Calculated properties

| compound | space group | system | functional | remark | substitutional energy [eV] |
|---|---|---|---|---|---|
| SnMg₂SiN₄ | I4̄, No. 82 | Ga_Mg (site 1 of 2), site fraction 1/8 | LDA | doubtful: it includes the strain energy of another functional's geometry | 2.20 |
| HfTi₃CN₃ | R3m, No. 160 | Nb_Ti (site 1 of 3), +4.5% (0001) epitaxial strain, dopant fraction 1/12 | r2SCAN | doubtful: it includes the strain energy of another functional's geometry | 1.34 |